Simulation summary

compound	symmetry	method	result
Sc6AlSnC2	Fm-3m	DFT-PBEsol	longitudinal wave velocity of the polycrystalline aggregate 7.476 km s⁻¹; isotropic aggregate V$_S$ 4.687 km s⁻¹; Θ$_D$ (elastic) 587.1 K
V2Cs2TeSSe4	P1	DFT-PBEsol	isotropic aggregate V$_S$ 1.334 km s⁻¹; Θ$_D$ (elastic) 142.0 K